Simulation summary

r2SCAN run on SmCoGe2 (Cmcm), (131) surface finished: adsorption energy of the undissociated NH3 molecule with the r²SCAN meta-GGA = -1.00 eV
r2SCAN run on RbGdPdO3 (C2/m, No. 12) finished: ΔHf = -2.15 eV atom⁻¹
r2SCAN run on Ba6GeO8 (Fm-3m) finished: magnetic moment = 0.00 μB per atom
r2SCAN run on Ca3AuN (Pnma, No. 62) finished: ΔHf = -0.85 eV atom⁻¹
r2SCAN run on Ni2SiO4 spinel finished: shear elastic modulus = 107 GPa, elastic modulus = 277 GPa [lab value: shear modulus = 106 GPa (spinel, single crystal, 298 K)]
r2SCAN run on La2Sn2O7 (Fd-3m), (111) surface (remark: may be polar) finished: γ_surf = 1.50 J/m^2
r2SCAN run on MgNi2F6 (P42/mnm) finished: D_calc = 4.30 g/cm3, energy relative to the most stable decomposition products = 4 meV atom⁻¹, cohesive energy of the solid = 4.58 eV atom⁻¹
r2SCAN run on InAl4Sb5 (Imm2) finished: V/N = 30.5 Å³ per atom
r²SCAN+rVV10 run on Cu2TiTe3 (C2/m, No. 12) finished: surface energy γ of the lowest-energy face in its most stable termination = 0.29 J/m^2
HSE06 run on Ca23Ge4VO32 (Cmmm) finished: calculated band gap = 2.04 eV
RPBE run on NbPd6Au5 (Cmmm), (001) surface finished: γ_surf = 0.92 J/m^2
B3LYP run on LiCu15Al16Se24S8 (P1, No. 1) finished: V/N = 22.0 Å³ per atom
r2SCAN run on Hf2Zr3Ti (P-6m2) finished: ΔHf = 0.05 eV atom⁻¹
r2SCAN run on Sc3CuSi2 (Pnma, No. 62), (101)-oriented surface finished: γ_surf = 1.42 J/m^2
r²SCAN+rVV10 run on Bi (C2/m, No. 12) finished: D_calc = 10.45 g/cm3, energy relative to the most stable decomposition products = 67 meV atom⁻¹, cohesive energy of the solid = 2.46 eV atom⁻¹, DOS(EF) = 0.51 per eV per atom [lab value: Bi (R-3m): cohesive energy = 207.1 kJ/mol (enthalpy of atomization at 298 K); Bi (rhombohedral, R-3m): density = 9.8 g/cm³ (298 K)]
r2SCAN run on Y15MnO16(O2)8 (Cm, No. 8) finished: B0 = 150 GPa
r2SCAN run on TaPd23Sb12Te12 (R3, No. 146) finished: magnetic moment = 0.00 μB per atom
r²SCAN+rVV10 run on Zr2MoPd (P4/mmm, No. 123) finished: B0 = 155 GPa
r2SCAN run on AgCd2 (Fm-3m, No. 225) finished: V/N = 23.0 Å³ per atom
r²SCANh run on Ag7Cd4SnGe4S16 (P1, No. 1) finished: D_calc = 4.71 g/cm3, energy relative to the most stable decomposition products = 57 meV atom⁻¹
HSE06 run on Mg10TiSnO8(BO3)4 (C2/m, No. 12) finished: magnetic moment = 0.00 μB per atom
r2SCAN run on Y3Rh3Ga8 (Immm, No. 71) finished: ΔHf = -0.78 eV atom⁻¹
r2SCAN run on Mo27C (I4/mmm, No. 139), spin-unpolarized finished: ΔHf = 0.06 eV atom⁻¹
r2SCAN run on LaPdIn2 (Cmcm, No. 63) finished: shear elastic modulus = 25 GPa, elastic modulus = 67 GPa